Computed values

At the r2SCAN+rVV10 level, C$_{2}$H$_{7}$ClN$_{4}$O$_{4}$S (P$\bar{1}$) shows a C$_{11}$ of 33.5 GPa, a C$_{12}$ of 21.7 GPa, a C$_{13}$ of 15.1 GPa, a C$_{22}$ of 42.4 GPa, a C$_{23}$ of 14.5 GPa and a C$_{33}$ of 15.5 GPa.

At the DFT-r2SCAN level, ScRh$_{4}$Ge$_{2}$ (Pnma) shows a worst-axis ρ$_{0λ}$ of 49.2 ×10⁻¹⁶ Ω m².